Simulation summary

According to r2SCAN with HSE06 band edges, AlGaN2(000-1) contacted by trinickel boride (remark: this method failed its lab check) has a Schottky barrier Φn of 1.98 eV and a Schottky barrier Φp of 2.21 eV.

According to r2SCAN+rVV10 with HSE06 band edges, cubic silver oxide (110) with a cubic LuPd(110) overlayer (remark: this method failed a lab check: a barrier's change between two metals on one substrate) has a Schottky barrier Φn of -0.05 eV and a Schottky barrier Φp of 1.08 eV.

According to r2SCAN with HSE06 band edges, zinc oxide (10-10) contacted by titanium monosilicide (remark: this method failed its lab check) has a Schottky barrier Φn of -0.14 eV and a Schottky barrier Φp of 2.64 eV.

At the r2SCAN+rVV10 with HSE06 band edges level, rhombohedral NaRhO2(10-14) with a monoclinic titanium monoxide (20-1) overlayer (remark: this method failed a lab check: a barrier's change between two metals on one substrate) shows a Schottky barrier Φn of 1.77 eV and a Schottky barrier Φp of 1.48 eV.

According to r2SCAN+rVV10 with HSE06 band edges, cubic zinc selenide (110) with a cubic Laves phase YNi2(110) overlayer (remark: this method failed a lab check: a barrier's change between two metals on one substrate) has a Schottky barrier Φn of 0.76 eV and a Schottky barrier Φp of 1.58 eV.

According to r2SCAN with HSE06 band edges, zinc oxide (0001) contacted by Pd5In3 (remark: this method failed its lab check) has a Schottky barrier Φn of 0.15 eV and a Schottky barrier Φp of 2.35 eV.

At the r2SCAN with HSE06 band edges level, YPt2 on AlN(000-1) (remark: this method failed its lab check) shows a Schottky barrier Φn of 1.74 eV and a Schottky barrier Φp of 3.87 eV.

According to r2SCAN with HSE06 band edges, 4H-SiC(0001) contacted by divanadium carbide (remark: this method failed its lab check) has a Schottky barrier Φn of 1.33 eV and a Schottky barrier Φp of 1.80 eV.

According to r2SCAN+rVV10 with HSE06 band edges, Pnma SrRuO3(100) on Fm-3m CaF2(110) (remark: this method failed a lab check: a barrier's change between two metals on one substrate) has a Schottky barrier Φn of 2.31 eV and a Schottky barrier Φp of 7.18 eV.

According to r2SCAN+rVV10 with HSE06 band edges, tetragonal thorium oxytelluride (001) with a β′-NbRu(111) overlayer (remark: this method failed a lab check: a barrier's change between two metals on one substrate) has a Schottky barrier Φn of -0.14 eV and a Schottky barrier Φp of 0.68 eV.

At the r2SCAN with HSE06 band edges level, 4H-SiC(0001) contacted by ScRu (remark: this method failed its lab check) shows a Schottky barrier Φn of 1.11 eV and a Schottky barrier Φp of 2.03 eV.

According to r2SCAN with HSE06 band edges, gallium phosphide (100) contacted by ditungsten boride (remark: this method failed its lab check) has a Schottky barrier Φn of 0.77 eV and a Schottky barrier Φp of 1.46 eV.